First-principles data

[one-shot HSE06 on r²SCAN+rVV10 orbitals and geometries] substrate-free ZrO2 film with a thickness of 6 cation layers, cut parallel to the (100) plane of the polar Pca21 crystal, polar axis c, with 1 × (O replaced by 2 Cl) on each face per 26 Å² cell (remark: not checked against measurements; the k-mesh can miss a band edge): electron affinity (EA) based on the bulk conduction band edge, averaged over the top and bottom surfaces = 3.67 eV